Calculated properties

r2SCAN gives a neutral O vacancy (V_O) in NaPrO₂ [I4₁/amd] (remark: 4f moments left out) a net magnetic moment of the vacancy supercell relative to the pristine supercell of 0.00 μB.
r²SCAN+rVV10 gives a neutral Al vacancy (V_Al) in KAlO₂ [I-42d] a net magnetic moment of the vacancy supercell relative to the pristine supercell of 3 μB.
r2SCAN gives a neutral N vacancy (V_N) in ZrTa₂N₄ [Cmcm] a net magnetic moment of the vacancy supercell relative to the pristine supercell of 0.00 μB.
r²SCAN+U gives a neutral O vacancy (V_O) in MgMo₂O₄ [Fd-3m] a net magnetic moment of the vacancy supercell relative to the pristine supercell of 0.00 μB.
r2SCAN predicts that a neutral Hf vacancy in HfO2 [Pbcn] has a net magnetic moment of the vacancy supercell relative to the pristine supercell of 2 μB.
PBEsol predicts that a neutral Al vacancy (V_Al) in Cr₂AlC MAX phase has a net magnetic moment of the vacancy supercell relative to the pristine supercell of 0.00 μB.
r2SCAN predicts that a neutral Cu vacancy in Tl2Cu2SnS4 [Ibam] has a net magnetic moment of the vacancy supercell relative to the pristine supercell of 0.00 μB.
r2SCAN gives a neutral Ca vacancy (V_Ca) in CaIrSn [Pnma] a net magnetic moment of the vacancy supercell relative to the pristine supercell of 0.00 μB.
r2SCAN gives a neutral Pd vacancy (V_Pd) in Pd₃Ga₇ [Im-3m] a net magnetic moment of the vacancy supercell relative to the pristine supercell of 0.00 μB.
r2SCAN gives a neutral Zn vacancy in SrZnSnSe4 [Fdd2] a net magnetic moment of the vacancy supercell relative to the pristine supercell of 0.00 μB.
r²SCAN+rVV10 predicts that a neutral Te vacancy in PbSn3Te4 [Pm-3m] has a net magnetic moment of the vacancy supercell relative to the pristine supercell of 0.00 μB.
r²SCAN+D4 gives a neutral Se vacancy (V_Se) in Ga₂Se₃ [P2₁/m] a net magnetic moment of the vacancy supercell relative to the pristine supercell of 0.00 μB.